Calculated properties

Al3MgO8ScZn (space group R3m)
functional: SevenNet-l3i5 (machine-learned potential)
arithmetic mean of the Voigt and Reuss shear moduli: 85.53 GPa
Hill-averaged Young's modulus: 220.4 GPa
highest Γ-point phonon frequency of the simulation cell: 694.2 1/cm
alloy formation enthalpy from the F-43m parent compounds MgZnAl4O8 and MgZnSc4O8: 37.41 meV atom⁻¹
Poisson's ratio (Hill): 0.289
polycrystalline longitudinal sound velocity: 8.561 km s⁻¹

InN3Sc2 (space group Immm)
functional: DFT-PBEsol
calculated largest gap near EF: 1.101 eV
calculated occupied-unoccupied gap: 1.101 eV